Simulation summary

According to DFT-r2SCAN, lithium praseodymium phosphide (Li3PrP2) in P-3m1 has a volume of 17 Å³/atom.

At the r²SCAN+rVV10 level, ordered Zr0.5Ti0.5Bi2 in I422 shows a permittivity at 633 nm (ε1) of 9.1 and a permittivity at 633 nm (ε2) of 32.